| Compound | Symmetry | Case | Theory | Largest local d moment surviving at long times in the paramagnet [Bohr magnetons] | Maximum equal-time d-shell moment [Bohr magnetons] |
|---|---|---|---|---|---|
| ordered Mg0.5Cd0.5Cu2O3 | Pmm2, no. 25 | - | PBEsol+DMFT | 0.844 | 0.940 |
| Fe5Ga2Si | I4/mmm, no. 139 | +0.75% equibiaxial strain in (001) | PBEsol+DMFT | 2.128 | 2.469 |